We ran DFT (r2SCAN) on Co2AlSi [No. 225] and found that its density is 6.65 g/cm³, its energy above competing phases is -3 meV/atom, its cohesive energy is 4.95 eV/atom and its states at Fermi level is 0.25 per eV per atom.
We ran r2SCAN+rVV10 on SrSnGeSe3S [No. 11] and found that its density is 4.73 g/cm³, its energy above competing phases is 100 meV/atom and its cohesive energy is 3.85 eV/atom.
We ran r2SCAN+rVV10 on KZn4P3 [No. 166] and found that its density is 4.16 g/cm³, its energy above competing phases is -3 meV/atom and its cohesive energy is 2.68 eV/atom.
When DyPdSb [F-43m] is calculated with DFT (r2SCAN), the density is 9.21 g/cm³ and the energy above competing phases is -155 meV/atom.
When Ac3GeBr3 [No. 221] is calculated with r2SCAN+rVV10, the density is 6.51 g/cm³, the energy above competing phases is 86 meV/atom, the cohesive energy is 4.47 eV/atom and the states at Fermi level is 0.37 per eV per atom.
We ran r2SCAN+rVV10 on antifluorite Rb2S [No. 225] and found that its density is 2.95 g/cm³, its energy above competing phases is -423 meV/atom and its cohesive energy is 2.81 eV/atom. Experiment gives it a density of 2.91 g/cm³ (293 K) and a cohesive energy of 2.75 eV per atom (heats of formation).
When V5CN4 [R3m] is calculated with DFT (r2SCAN), the density is 6.21 g/cm³, the energy above competing phases is 61 meV/atom, the cohesive energy is 6.16 eV/atom and the states at Fermi level is 0.25 per eV per atom.
We ran DFT (r2SCAN) on Y4AsS3 [No. 139] and found that its density is 4.96 g/cm³, its energy above competing phases is -1 meV/atom and its states at Fermi level is 0.40 per eV per atom.
We ran r2SCAN+D4 on AgI [No. 216] and found that its density is 5.58 g/cm³. Experimentally, it has a density of 5.67 g/cm³ (miersite, calculated from X-ray cell).
When ScTh2TaO8 [No. 3] is calculated with DFT (r2SCAN), the density is 8.48 g/cm³ and the cohesive energy is 7.68 eV/atom.
We ran DFT-PBEsol on Sr2RhIr3 [R-3m] and found that its density is 12.76 g/cm³ and its states at Fermi level is 1.03 per eV per atom.
We ran DFT (r2SCAN) on LiCaCuZn3 [No. 187] and found that its density is 5.07 g/cm³, its energy above competing phases is 12 meV/atom, its cohesive energy is 2.22 eV/atom and its states at Fermi level is 0.53 per eV per atom.
When Hf3Al2 [No. 136] is calculated with DFT (r2SCAN), the density is 10.00 g/cm³, the energy above competing phases is 37 meV/atom, the cohesive energy is 5.63 eV/atom and the states at Fermi level is 0.91 per eV per atom. Experiment gives it a density of 9.941 g/cm³ (X-ray).
We ran DFT (r2SCAN) on ThZrF8 [P-42m] and found that its density is 6.20 g/cm³, its energy above competing phases is 33 meV/atom and its cohesive energy is 6.09 eV/atom.
When ThBi [Pm-3m] is calculated with DFT-PBEsol, the density is 12.48 g/cm³ and the states at Fermi level is 1.19 per eV per atom.
When tetragonal CsN3 [No. 140] is calculated with DFT (r2SCAN), the density is 3.33 g/cm³, the energy above competing phases is -6 meV/atom and the cohesive energy is 3.95 eV/atom. As measured, CsN3 (I4/mcm) has a density of 3.5 g/cm³ (approximate).
When CsGeIBr2 [No. 38] is calculated with r2SCAN+rVV10, the density is 4.39 g/cm³.
We ran DFT (r2SCAN) on L12 TiPt3 [Pm-3m] and found that its density is 17.33 g/cm³ and its states at Fermi level is 0.24 per eV per atom.
We ran DFT (r2SCAN) on Cs3Rh6Bi2As4 [No. 139] and found that its density is 7.44 g/cm³, its energy above competing phases is 7 meV/atom, its cohesive energy is 3.98 eV/atom and its states at Fermi level is 0.30 per eV per atom.
We ran DFT (r2SCAN) on ThPdAl [No. 189] and found that its density is 9.46 g/cm³, its energy above competing phases is -60 meV/atom, its cohesive energy is 5.37 eV/atom and its states at Fermi level is 0.45 per eV per atom.
When Heusler LuAu2In is calculated with DFT-PBEsol, the density is 14.39 g/cm³ and the states at Fermi level is 0.40 per eV per atom.
We ran DFT-PBEsol on CaPd2Ga2 [No. 139] and found that its density is 6.95 g/cm³ and its states at Fermi level is 0.46 per eV per atom.
When I-Cu2WS4 [No. 121] is calculated with r2SCAN+rVV10, the density is 4.96 g/cm³ and the cohesive energy is 4.66 eV/atom.
We ran DFT (r2SCAN) on VCuP [Pnma] and found that its density is 6.31 g/cm³, its energy above competing phases is 140 meV/atom, its cohesive energy is 4.46 eV/atom and its states at Fermi level is 0.29 per eV per atom.